First-principles data

[HSE06 hybrid DFT] WIrRh2 (space group Amm2), neutral Rh vacancy (site 3 of 3), 32-atom cell, from the pure elements (remark: doubtful: it includes the strain energy of another functional's geometry): defect formation energy = 2.49 eV
[SevenNet-0 (machine-learned potential)] Sc3AgIn2 (space group P4/mmm), neutral Sc vacancy (12-fold site), 24-atom cell, from the pure elements: defect formation energy = 1.38 eV
[PET-OMat-S (machine-learned potential)] Zn7Se5Te2 (space group R3m), neutral selenium self-interstitial, relative to the pure elements, supercell of 42 atoms: defect formation energy = 1.63 eV
[AM05] Ca3Pt4Si2 (space group C2/m), neutral Pt vacancy (9-fold site), 27-atom cell, from the pure elements (remark: doubtful: it includes the strain energy of another functional's geometry): defect formation energy = 1.70 eV
[PET-OMat-S (machine-learned potential)] Yb2MnS4 (space group Fd-3m), neutral Yb vacancy, 28-atom cell, from the pure elements: defect formation energy = 7.88 eV
[r2SCAN meta-GGA] GaAl2N2As (space group P1), neutral aluminum on the arsenic site (site 2 of 2), relative to the pure elements, supercell of 24 atoms: defect formation energy = 3.23 eV
[GGA-PBEsol] Ti4SbN2S (space group P-6m2), neutral nitrogen vacancy, relative to the pure elements, supercell of 32 atoms: defect formation energy = 4.21 eV
[r2SCAN+D3(BJ)-ATM] ordered Cs0.5Rb0.5Cd0.5Hg0.5Sb (space group P3m1), neutral hydrogen interstitial, relative to the pure elements, supercell of 24 atoms (remark: doubtful: it includes the strain energy of another functional's geometry): defect formation energy = 0.95 eV
[HSE06 hybrid DFT] SrAuP (strontium gold phosphide) (space group I-4m2), neutral phosphorus on the gold site, relative to the pure elements, supercell of 30 atoms (remark: doubtful: it includes the strain energy of another functional's geometry): defect formation energy = 0.70 eV
[vdW-DF2] Ga5AlAs2Sb4 (space group Cm), neutral antimony on the arsenic site (next to 2 Al and 2 Ga), relative to the pure elements, supercell of 36 atoms (remark: doubtful: it includes the strain energy of another functional's geometry): defect formation energy = 0.84 eV
[rVV10] MoVS3Se (space group Pmm2), neutral selenium on the sulfur site (site 3 of 3), relative to the pure elements, supercell of 24 atoms: defect formation energy = 0.58 eV
[r2SCAN meta-GGA] Co2HfCSi (space group Cmcm), neutral carbon vacancy, relative to the pure elements, supercell of 30 atoms: defect formation energy = 0.67 eV
[r2SCAN meta-GGA] Ca2MgPd3Sb4 (calcium magnesium palladium antimonide) (space group P-4m2), neutral antimony vacancy (site 1 of 3), relative to the pure elements, supercell of 30 atoms: defect formation energy = 0.58 eV
[rVV10] PdSe6Br2 (space group P-1), neutral Br vacancy, 27-atom cell, from the pure elements: defect formation energy = 2.31 eV
[r2SCAN meta-GGA] PtAgBi2O6 (platinum silver bismuth oxide) (space group R3), neutral boron interstitial, relative to the pure elements, supercell of 30 atoms: defect formation energy = -4.75 eV
[r2SCAN+SOC] Zr4Bi3 (space group I-43d), neutral Bi vacancy, 28-atom cell, Zr-rich (remark: doubtful: it includes the strain energy of another functional's geometry): defect formation energy = 0.89 eV
[MACE-MPA-0 (machine-learned potential)] Pt4Cu2Al9 (space group P3m1), neutral Pt vacancy (site 3 of 4), 45-atom cell, from the pure elements: defect formation energy = 2.92 eV
[r2SCAN meta-GGA] InGa3NAs3 (space group Pm), neutral gallium vacancy (next to 4 As), relative to the pure elements, supercell of 32 atoms: defect formation energy = 1.94 eV
[GGA-PBEsol] ordered Ga0.4Al0.6P (space group I-4m2), neutral gallium on the aluminum site (site 2 of 2), relative to the pure elements, supercell of 50 atoms: defect formation energy = 0.35 eV
[WC] Au-Cu-Sn compound AuCuSn2 (space group P1), neutral copper self-interstitial, relative to the pure elements, supercell of 24 atoms (remark: doubtful: it includes the strain energy of another functional's geometry): defect formation energy = 0.03 eV
[HSE06 hybrid DFT] KInSbH (space group R3m), neutral antimony vacancy, relative to the pure elements, supercell of 52 atoms (remark: doubtful: it includes the strain energy of another functional's geometry): defect formation energy = 2.53 eV
[SOGGA] Pt-Pd compound Pt4Pd3 (space group Immm), neutral palladium vacancy (next to 6 Pd and 6 Pt), 35-atom simulation cell, Pd-rich chemical potentials (remark: doubtful: it includes the strain energy of another functional's geometry): defect formation energy = 1.79 eV
[HSE06 hybrid DFT] Pb6S2Se3Te (space group P-1), neutral lead vacancy (next to 2 S, 3 Se and 1 Te), relative to the pure elements, supercell of 36 atoms (remark: doubtful: it includes the strain energy of another functional's geometry): defect formation energy = 2.44 eV
[GGA-PBEsol] PdNi2Ge4 (space group R-3m), neutral Ge vacancy (10-fold site), 28-atom cell, from the pure elements: defect formation energy = 1.30 eV